Calculated properties

Task: estimate the GGA-PBEsol result for Mg₃Y₃CuSi₂ (P6̄2m, No. 189).
Answer: heat of formation -0.55 eV atom⁻¹